Simulation summary

HSE06@PBE predicts that antimony sulfide (Sb₂S₃) (C2/m) has a computed VBM–CBM gap of 1.4 eV. Experimentally, Sb2S3 (orthorhombic) has a band gap of 1.7 eV (0 K, approximate).
PW91 predicts that the (0001) surface of hcp copper (10.5 Å film) has a work function φ of 4.4 eV. Measurements on Cu (Fm-3m) find a work function of 4.59 eV.
DFT (PBEsol) predicts that the (010) surface of Sc3InN4 (C2/m) (8.0 Å film) has an E_surf of 2.6 J/m².
DFT (PBE) predicts that the (11-20) surface of SrMgSeTe (R3m) (8.7 Å film) has an electron affinity (EA) of 2.8 eV.